[non-spin-polarized r2SCAN+rVV10//rev-vdW-DF2] the reaction MoBr4* → MoBr3* + Br* on hexagonal MoSi2(10-11) (remark: the same calculation in rev-vdW-DF2 missed its lab check; these minima needn't be the lowest): forward activation energy from the local minimum immediately preceding the transition state = 0.147 eV, reverse reaction barrier, E_b,rev, from the minimum reached by downhill relaxation from the TS to the product side = -0.019 eV
[non-spin-polarized r2SCAN+rVV10//rev-vdW-DF2 in VASP] CH₃Cl* → CH₃* + Cl* on Mo(321) (remark: the same calculation in rev-vdW-DF2 missed its lab check; these minima needn't be the lowest): forward activation energy from the local minimum immediately preceding the transition state = 0.227 eV, reverse reaction barrier, E_b,rev, from the minimum reached by downhill relaxation from the TS to the product side = 2.929 eV
[non-spin-polarized r2SCAN+rVV10//rev-vdW-DF2 in VASP] surface reaction CHOH(a) → COH(a) + H(a) over IrAl(110) (remark: the same calculation in rev-vdW-DF2 missed its lab check; these minima needn't be the lowest): forward activation energy from the local minimum immediately preceding the transition state = 0.943 eV, reverse reaction barrier, E_b,rev, from the minimum reached by downhill relaxation from the TS to the product side = 0.938 eV
[non-spin-polarized r2SCAN+rVV10//rev-vdW-DF2] reaction Al(EtCp)(CH3)* → Al(CH3)* + (EtCp)* on NiAl(110) (remark: the same calculation in rev-vdW-DF2 missed its lab check; these minima needn't be the lowest): forward activation energy from the local minimum immediately preceding the transition state = 0.278 eV, reverse reaction barrier, E_b,rev, from the minimum reached by downhill relaxation from the TS to the product side = 0.337 eV
[non-spin-polarized r2SCAN+rVV10//rev-vdW-DF2] the reaction CCHCHCHCC* → CCHCHCHC* + C* on Al3Sc(111) (remark: the same calculation in rev-vdW-DF2 missed its lab check; these minima needn't be the lowest): forward activation energy from the local minimum immediately preceding the transition state = 0.675 eV, reverse reaction barrier, E_b,rev, from the minimum reached by downhill relaxation from the TS to the product side = 0.378 eV
[non-spin-polarized r2SCAN+rVV10//rev-vdW-DF2] CCHCHCCCH₂CC* → CCHCHCCCHCC* + H* on Ir(211) (remark: the same calculation in rev-vdW-DF2 missed its lab check; these minima needn't be the lowest): forward activation energy from the local minimum immediately preceding the transition state = 0.778 eV, reverse reaction barrier, E_b,rev, from the minimum reached by downhill relaxation from the TS to the product side = 0.299 eV
[non-spin-polarized r2SCAN+rVV10//rev-vdW-DF2] dissociation step *NH₂NH → *NH₂ + *NH on the (101̄1) facet of Ru (remark: the same calculation in rev-vdW-DF2 missed its lab check; these minima needn't be the lowest): forward activation energy from the local minimum immediately preceding the transition state = 0.606 eV, reverse reaction barrier, E_b,rev, from the minimum reached by downhill relaxation from the TS to the product side = 2.250 eV
[non-spin-polarized r2SCAN+rVV10//rev-vdW-DF2] surface reaction CH₃CCH(a) → CH₃CC(a) + H(a) over NbSi₂(101̄2) (remark: the same calculation in rev-vdW-DF2 missed its lab check; these minima needn't be the lowest): forward activation energy from the local minimum immediately preceding the transition state = 0.956 eV, reverse reaction barrier, E_b,rev, from the minimum reached by downhill relaxation from the TS to the product side = 0.490 eV
[non-spin-polarized r2SCAN+rVV10//rev-vdW-DF2] reaction C2H5* → CH3* + CH2* on C54-TiSi2(111) (remark: the same calculation in rev-vdW-DF2 missed its lab check; these minima needn't be the lowest): forward activation energy from the local minimum immediately preceding the transition state = 2.008 eV, reverse reaction barrier, E_b,rev, from the minimum reached by downhill relaxation from the TS to the product side = 1.753 eV
[non-spin-polarized r2SCAN+rVV10//rev-vdW-DF2 in VASP] surface reaction SiHF(a) → SiF(a) + H(a) over ZrSi₂(021) (remark: the same calculation in rev-vdW-DF2 missed its lab check; these minima needn't be the lowest): forward activation energy from the local minimum immediately preceding the transition state = 0.005 eV, reverse reaction barrier, E_b,rev, from the minimum reached by downhill relaxation from the TS to the product side = 0.043 eV
[non-spin-polarized r2SCAN+rVV10//rev-vdW-DF2] Co(PF₃)₂* dissociation into Co(PF₃)* and PF₃* on the CoSi₂(111) surface (remark: the same calculation in rev-vdW-DF2 missed its lab check; these minima needn't be the lowest): forward activation energy from the local minimum immediately preceding the transition state = 0.880 eV, reverse reaction barrier, E_b,rev, from the minimum reached by downhill relaxation from the TS to the product side = 0.279 eV
[non-spin-polarized r2SCAN+rVV10//rev-vdW-DF2] BH₂F* → BH₂* + F* on W(110) (remark: the same calculation in rev-vdW-DF2 missed its lab check; these minima needn't be the lowest): forward activation energy from the local minimum immediately preceding the transition state = 0.503 eV, reverse reaction barrier, E_b,rev, from the minimum reached by downhill relaxation from the TS to the product side = 0.576 eV